Computed values

TiPS (space group Immm, No. 71); r²SCAN+rVV10; near-Fermi-level density of states (DOS, window half-width ≈ 0.2 eV) 0.165 states/eV per atom
HfTiRuPtSb2 (space group Cc), +2.4% uniaxial strain along [010], other dimensions held; rev-vdW-DF2; calculated direct gap E_g,dir 0.874 eV